Calculated properties

Calculations on Zn4Ni2Ca3 (C2/m, No. 12) with r2SCAN meta-GGA yield a mean atoms-in-molecules (AIM) basin volume for Ca of 14.5 Å3, a mean atoms-in-molecules (AIM) basin volume for Ni of 19.8 Å3 and a mean atoms-in-molecules (AIM) basin volume for Zn of 23.7 Å3.

Calculations on Nb2Cr3Ru (P63/mmc) with r2SCAN meta-GGA yield an electric field gradient (EFG) Vzz at niobium nuclei of -1.48 ×10²¹ V/m², an asymmetry parameter of the electric field gradient at Nb of 0.73, a magnitude of CQ(Nb) of 11.4 MHz, a frequency of the uppermost Nb NQR line of 1.82 MHz, an electric field gradient (EFG) Vzz at chromium nuclei of -2.07 ×10²¹ V/m² and an asymmetry parameter of the electric field gradient at Cr of 0.78.

With r2SCAN meta-GGA, we obtain for Sn4AuPt (P4/mmm, No. 123) an unscreened Drude plasma energy of 6.01 eV, an unscreened plasma energy (minimum over polarisation directions) of 5.69 eV, a position of the lowest plasmon resonance of 13.36 eV, a plasmonic quality factor −ε1/ε2 at 633 nm of 0.71, a total solar absorptance of an opaque surface of 31 % and a light transmittance τv of a 10 nm layer of 23 %.

Calculations on Bi2La4AsTe (P2/m, No. 10) with r²SCAN+rVV10 yield a N(EF) including spin-orbit coupling of 0.31 per eV per atom.

With r2SCAN meta-GGA, we obtain for MgY4Se5 (I4/m, No. 87) an elastic stiffness C11 of 154 GPa, an elastic stiffness C12 of 50.9 GPa, an elastic stiffness C13 of 29.8 GPa, an elastic stiffness C33 of 181 GPa, an elastic stiffness C44 of 24.9 GPa and an elastic stiffness C66 of 35.3 GPa.

Calculations on Th(C2O4)2·2H2O (C2/c, No. 15) with r²SCAN+rVV10 yield a H–O nearest-neighbor distance of 0.97 Å, a C–O nearest-neighbor distance of 1.24 Å and a Th–O nearest-neighbor distance of 2.45 Å.

Calculations on Ca2CrNb2O8 (P-1) with r²SCAN+U yield a mean Bader effective charge QB of Ca of 1.59 e, a mean Bader effective charge QB of Cr of 1.54 e, a mean Bader effective charge QB of Nb of 2.80 e and a mean Bader effective charge QB of O of -1.29 e.

Calculations on Sn3Fe2ZnCu6S12 (I-4, No. 82) with r2SCAN meta-GGA yield a compression modulus of 76 GPa.

Calculations on C14H14ClNO5 (P21, No. 4) with r²SCAN+rVV10 yield a calculated Eg^dir of 2.11 eV.

Calculations on BaSi7N10 (Pc) with r2SCAN meta-GGA yield a compression modulus of 177 GPa.

Calculations on BiAgP2O7 (P21/c, No. 14) with r²SCAN shifted to the HSE06 gap yield a refractive index n (λ → ∞) of 1.82, an electronic part of the relative permittivity (εel) of 3.32, a n at 589 nm of 1.85, a long-wavelength Δn of 0.018, a birefringence at 589 nm of 0.018 and an Abbe number Vd of 43.

Calculations on Bi3SCl7 (P3m1, No. 156) with r²SCAN+rVV10 yield a CBM effective mass of 0.59 m₀.

Calculations on IrAu2Zn3 (Cmmm) with r2SCAN meta-GGA yield a spectral extent of optical hyperbolicity of 0.00 eV and an average imaginary part of the interband relative permittivity (800–2500 nm) of 36.

Calculations on La3Mg4Sn4 (Immm) with r2SCAN meta-GGA yield an atomic volume of 27.7 Å³ per atom.

With r2SCAN meta-GGA, we obtain for Zn2Ca3Ba2 (Cmmm, No. 65) a (ρλ)_max (worst transport axis) of 28.1 ×10⁻¹⁶ Ω m².

With r2SCAN meta-GGA, we obtain for the 193Ir Mössbauer spectrum of TiIr6Zn5 (Immm) a site-averaged isomer shift δIS (rel. to Ir metal) of -0.74 mm/s.